DFT results

[PBEsol ΔSCF on r2SCAN+rVV10 geometries] bare C54-TiSi2(001), I atom (bonded to Ti of the surface; one of 4 alike) of reacted SiI4 (split into Si (on Si and Ti) and 4 × I (on Ti)), coverage 0.64 per nm² (remark: its lab check passed, but had no case like this; the thin slab distorts; the surface is metastable, as it has a lower form; other products may be lower): BE(I 3d5/2) relative to the Fermi edge with single-line experimental calibration = 618.87 eV